Calculated properties

InZrSc [P63/mmc], (11-20) face, InZrSc termination above InZrSc by r²SCAN → directionally averaged tensile surface stress 1.2 N/m
SnAl2Au2 [P63/mmc], (0001) face, a half layer of Sn termination above Au by r²SCAN → directionally averaged tensile surface stress -0.1 N/m
CuIrNi2Sc4 [R-3m], (11-20) face, CuIrNi2Sc4 termination above CuIrNi2Sc4 by r²SCAN → directionally averaged tensile surface stress 1.7 N/m
Zn2CoLa [Cmcm], (001) face, Zn termination above LaCo by r²SCAN → directionally averaged tensile surface stress 0.7 N/m
indium(I) selenide [Pnnm], (010) face, a half layer of In termination above Se, In, In, Se, In, In, Se, In, In, Se and 2 In by r2SCAN+rVV10 → directionally averaged tensile surface stress 0.7 N/m
In7GaP8 [F-43m], (100) surface, ending in half a plane of In over 4 P by r2SCAN+rVV10 → directionally averaged tensile surface stress 0.2 N/m
HfLa2Se5 [Pnma], (011) face, La termination above Se by r²SCAN → directionally averaged tensile surface stress 1.0 N/m
Ti9ScN9 [P-1], (001) face, a half layer of N termination above 2 Ti by r²SCAN → directionally averaged tensile surface stress 0.8 N/m
BePd3 [Cmcm], (021) face, Pd termination above Be by r²SCAN → directionally averaged tensile surface stress 2.6 N/m
Al3CoLu2 [P63/mmc], (10-10) face, Lu2Al termination above 2 Al by r²SCAN → directionally averaged tensile surface stress 2.6 N/m
perovskite SrTaO2N [I4/mcm], (101) surface, ending in half a plane of SrN over O by r²SCAN → directionally averaged tensile surface stress -1.5 N/m
Mg3SrSi3 [Cmcm], (100) face, Mg3SrSi3 termination above Mg3SrSi3 by r²SCAN → directionally averaged tensile surface stress 0.5 N/m